Simulation summary

With HSE06, we obtain for a B interstitial in amorphous TiO2 (average over sites) (remark: this method missed its lab check; a learned potential made the glass; only 1 of 6 sites gave a value) an unrelaxed charge transition level from E_VBM, +2 → +3 in the +2 geometry of 2.31 eV and an E_CBM − ε_vert(+2→+3) of 1.96 eV.

With r²SCAN, we obtain for Ir-193 Mossbauer data on Nb2NiIr (P4/mmm) a ΔEQ(Ir) of -0.68 mm/s, an EFG Vzz (Ir) of -4.40 ×10²¹ V/m² and a ηQ(Ir) of 0.00.

With r²SCAN, we obtain for Ir-193 Mossbauer data on SrMgIrZn2 (P4/mmm) a ΔEQ(Ir) of 2.54 mm/s, an EFG Vzz (Ir) of 16.5 ×10²¹ V/m² and a ηQ(Ir) of 0.00.

Calculations on C18H42O2OsP2 (P-1) with r2SCAN+rVV10 yield an EFG Vzz (Os) of 50.1 ×10²¹ V/m², a ηQ(Os) of 0.80, an absolute value of eQV_zz/h at the osmium nucleus of 1043 MHz and a highest nuclear quadrupole resonance frequency of osmium of 574 MHz.

With r2SCAN+rVV10, we obtain for Cs2TlRuCl6 (Fm-3m) an average QTAIM charge of Cs of 0.88 e, an average QTAIM charge of Tl of 0.78 e, an average QTAIM charge of Ru of 1.21 e and an average QTAIM charge of Cl of -0.63 e.

Calculations on hole transport in PbSnTe2 (R3m) with r2SCAN + spin-orbit coupling (remark: The undoped crystal's own electrons and holes change the coefficient by 10 μV/K or more up to 10¹⁹ per cm³ at 300 K, up to 10²⁰ at 600 K and up to 10²⁰ at 900 K, and the second set's often at heavier doping and lower temperature too. Those values, of which some even have their sign reversed, hang on the gap, and on giving electrons and holes the same relaxation time. r2SCAN usually makes a gap too narrow. HSE06 gives these bands a gap of 0.16 eV) yield a S (300 K, doping 1e+18 cm⁻³) of 2 μV K⁻¹.

With r²SCAN, we obtain for the 197Au Mössbauer spectrum of AgAu4Zn2 (I4/mmm) a ΔEQ(Au) of 2.20 mm/s, an EFG Vzz (Au) of 19.5 ×10²¹ V/m² and a ηQ(Au) of 0.62.

Calculations on Mg3IrZn2 (P2/m) with r²SCAN yield an elastic constant C15 of -0.7 GPa.

Calculations on anti-Th3P4-type La4Bi3 with r²SCAN yield a magnetic ordering (Curie) temperature of 238 K, a T_MFA of 429 K, a θCW of 429 K and a magnon band width of 604 meV.

With r2SCAN + spin-orbit coupling, we obtain for Ti2Mn2Ir2AlSi (P-4m2) a magnetocrystalline anisotropy constant of 0.25 MJ/m³ and a magnetic anisotropy ΔE of 0.33 meV per magnetic atom.

Calculations on Sc3Au2In (P-3m1) with r²SCAN yield an EFG Vzz (Au) of 1.63 ×10²¹ V/m², a ηQ(Au) of 0.00, an absolute value of eQV_zz/h at the gold nucleus of 21.5 MHz and a highest nuclear quadrupole resonance frequency of gold of 10.8 MHz.

With r²SCAN, we obtain for Ba8AlSn2 (C2/m) an EFG Vzz (Al) of 0.67 ×10²¹ V/m², a ηQ(Al) of 0.27, an absolute value of eQV_zz/h at the aluminum nucleus of 2.38 MHz, a highest nuclear quadrupole resonance frequency of aluminum of 0.704 MHz, an EFG Vzz (Sn) of -4.52 ×10²¹ V/m² and a ηQ(Sn) of 0.68.